DFT results

OH-terminated amorphous SiO2 (4.1 OH nm⁻²), reaction O-H* + MoCl5 → O-MoCl4* + HCl at a full inhibitor layer of pinacolborane (bound by HBpin + H* → BC6H12O2* + H2; 2.8 per nm²), less one molecule per cell,, 1.45 nm² supercell | r2SCAN+rVV10 (remark: one patch of a glass that a learned potential made; the slab has a lower form) | Bader atomic charge of the O atom taking part in the reaction, at the transition state: -1.38 e | Bader atomic charge of the H atom taking part in the reaction, at the transition state: 0.48 e | Bader atomic charge of the Mo atom taking part in the reaction, at the transition state: 2.19 e | Bader atomic charge of the Cl atom taking part in the reaction, at the transition state: -0.48 e